{"formula": "Ti5Rh3", "sg": "P63/mcm", "case": "Zr substituting for Ti (8-fold site), 1 in 20", "xc": "MS-PBEl", "density of electronic states g(E) within roughly 0.4 eV on either side of the Fermi level [states/eV per atom]": 1.065}
{"formula": "Hf2CSn", "sg": "R-3m", "case": "Hf-site vanadium, 1 in 14", "xc": "HSE06", "density of electronic states g(E) within roughly 0.4 eV on either side of the Fermi level [states/eV per atom]": 0.403}
{"formula": "Ni2BiSbAsP", "sg": "P2_1", "xc": "SCAN", "density of electronic states g(E) within roughly 0.4 eV on either side of the Fermi level [states/eV per atom]": 0.381}
{"formula": "Y4SnC2Bi", "sg": "P-6m2", "case": "neutral Y vacancy (site 1 of 2), 32-atom cell", "xc": "PBEsol", "density of electronic states g(E) within roughly 0.4 eV on either side of the Fermi level [states/eV per atom]": 0.467}
{"formula": "Nb2CSSe", "sg": "P3m1", "xc": "r²SCAN+D3(BJ)", "density of electronic states g(E) within roughly 0.4 eV on either side of the Fermi level [states/eV per atom]": 0.264}
{"formula": "V5Mn6Ga", "sg": "C2/m", "case": "vanadium-site Ta (Ta_V) (site 2 of 3), 1 in 10", "xc": "BLYP", "remark": "doubtful", "density of electronic states g(E) within roughly 0.4 eV on either side of the Fermi level [states/eV per atom]": 0.766, "spin polarisation near the Fermi level [%]": -21.73, "total magnetic moment per cell [Bohr magnetons]": 4.784, "max. atomic spin moment m_s [Bohr magnetons]": 1.571}
{"formula": "In2Al3GaN2As4", "sg": "P1", "xc": "PBEsol", "density of electronic states g(E) within roughly 0.4 eV on either side of the Fermi level [states/eV per atom]": 0.095, "ΔH_mix relative to InAl2NAs2 (Cm) and InGa2NAs2 (Cm) [meV per atom]": 6.272}
{"formula": "SnGeSi4", "sg": "P3m1", "case": "P substituting for Ge (next to 1 Ge and 3 Si), 1 in 6", "xc": "PBEsol", "density of electronic states g(E) within roughly 0.4 eV on either side of the Fermi level [states/eV per atom]": 0.190}
{"formula": "Ti2NbSn", "sg": "Fm-3m", "xc": "v2-sregTM", "density of electronic states g(E) within roughly 0.4 eV on either side of the Fermi level [states/eV per atom]": 0.776}
{"formula": "PtNb2Te6", "sg": "C2/m", "case": "Nb-site Mo (Mo_Nb), 1 in 10", "xc": "r²SCAN+rVV10", "density of electronic states g(E) within roughly 0.4 eV on either side of the Fermi level [states/eV per atom]": 0.263}
{"formula": "HfAuAg", "sg": "I4mm", "case": "neutral C in an interstitial position (C_i), 27-atom cell", "xc": "PBEsol", "density of electronic states g(E) within roughly 0.4 eV on either side of the Fermi level [states/eV per atom]": 0.434}
{"formula": "Hf2TiMoN2", "sg": "Amm2", "xc": "HSE03", "density of electronic states g(E) within roughly 0.4 eV on either side of the Fermi level [states/eV per atom]": 0.393}
{"formula": "Sc3RhGaAl2Sn2", "sg": "Amm2", "xc": "HSE06", "density of electronic states g(E) within roughly 0.4 eV on either side of the Fermi level [states/eV per atom]": 0.273}
{"formula": "TaIrSi", "sg": "Pnma", "case": "Ta-site Pb (Pb_Ta), 1 in 8", "xc": "HSE06", "density of electronic states g(E) within roughly 0.4 eV on either side of the Fermi level [states/eV per atom]": 0.227}
{"formula": "IrRuO4", "sg": "P2_1/c", "xc": "revTPSS", "density of electronic states g(E) within roughly 0.4 eV on either side of the Fermi level [states/eV per atom]": 0.563}
{"formula": "Y3Ir7Ni2", "sg": "C2/m", "case": "neutral vacancy on the Y sublattice (V_Y) (20-fold site), 36-atom cell", "xc": "HSE06", "density of electronic states g(E) within roughly 0.4 eV on either side of the Fermi level [states/eV per atom]": 0.626}
{"formula": "Ba2PdAu6Si", "sg": "R-3m", "case": "neutral Ba self-interstitial (Ba_i), 30-atom cell", "xc": "WC", "density of electronic states g(E) within roughly 0.4 eV on either side of the Fermi level [states/eV per atom]": 0.396}
{"formula": "TaNb4Si3", "sg": "I4/mcm", "xc": "PBEsol", "density of electronic states g(E) within roughly 0.4 eV on either side of the Fermi level [states/eV per atom]": 0.552, "Hill-averaged shear modulus G_H [GPa]": 116.7, "Young's modulus (Voigt–Reuss–Hill average) [GPa]": 294.9, "elastic stiffness coefficient c11 [GPa]": 406.1, "elastic stiffness coefficient c12 [GPa]": 130.6, "elastic stiffness coefficient c13 [GPa]": 112.2}
{"formula": "Cu4Ag2Al9", "sg": "C2", "xc": "PBEsol", "density of electronic states g(E) within roughly 0.4 eV on either side of the Fermi level [states/eV per atom]": 0.316, "ΔH_mix relative to Ag2Al3 (Immm) and Cu2Al3 (Immm) [meV per atom]": 15.50}
{"formula": "PdSnF6", "sg": "R-3", "case": "Sn-site Pb (Pb_Sn), 1 in 4", "xc": "r2SCAN", "density of electronic states g(E) within roughly 0.4 eV on either side of the Fermi level [states/eV per atom]": 0.384}
{"formula": "Ta7PbW8", "sg": "Amm2", "case": "middle pair", "xc": "r2SCAN", "density of electronic states g(E) within roughly 0.4 eV on either side of the Fermi level [states/eV per atom]": 0.668}
{"formula": "Ti3VC2P2", "sg": "P3m1", "case": "neutral V-on-Ti antisite (site 3 of 3), 32-atom cell", "xc": "SCAN+rVV10", "density of electronic states g(E) within roughly 0.4 eV on either side of the Fermi level [states/eV per atom]": 0.413}
{"formula": "SrLa2InN", "sg": "P2/m", "case": "Fe substituting for In, 1 in 6", "xc": "HSE03", "density of electronic states g(E) within roughly 0.4 eV on either side of the Fermi level [states/eV per atom]": 0.333}
{"formula": "TaAu4", "sg": "C2/m", "case": "neutral vacancy on the Au sublattice (V_Au) (site 2 of 2), 30-atom cell", "xc": "HSE06", "density of electronic states g(E) within roughly 0.4 eV on either side of the Fermi level [states/eV per atom]": 0.500}